With PET-MAD-S 1.6 (machine-learned potential), we obtain for TaTiGeSi3 [C2] a heat of formation of -0.45 eV per atom.
Calculations on IrNi3Si4 [Pm] with r2SCAN yield a heat of formation of -0.55 eV per atom.
Calculations on SnZnTe2 [I4/mcm] with PET-OMAD-S (machine-learned potential) yield a heat of formation of 0.06 eV per atom.
Calculations on Sr2HfNbO6 [I4/m] with LDA yield a heat of formation of -3.52 eV per atom.
Calculations on InGa2AlO6 [R3] with rSCAN (remark: doubtful: it includes the strain energy of another functional's geometry) yield a heat of formation of -2.28 eV per atom.
With LDA, we obtain for Li2TaNbO6 [R3] (R3 atomic arrangement with 50% mixed pairs) a heat of formation of -2.88 eV per atom.
With r2SCAN+D3(BJ), we obtain for Mo2SSe2Te [Cm] a heat of formation of -0.70 eV per atom.
With PBE, we obtain for NbMn2Ni [R-3m] a heat of formation of 0.04 eV per atom.
Calculations on MgO [P4/mmm] with LDA (remark: doubtful: it relaxed to a cell whose proportions differ from the given one's by over 8%) yield a heat of formation of -2.56 eV per atom. When MgO (Fm-3m) is measured, the formation enthalpy is -603 kJ/mol (from combustion enthalpy of the element).
Calculations on MgGeO2 [Pm] with rev-vdW-DF2 yield a heat of formation of -1.92 eV per atom.
Calculations on ZrSnTe4 [P-4m2] with PBEsol yield a heat of formation of -0.33 eV per atom.
With PET-OMAD-S (machine-learned potential), we obtain for Cd3HgZnSe5 [Cm] (Cm atomic arrangement with 67% mixed pairs) a heat of formation of -0.50 eV per atom.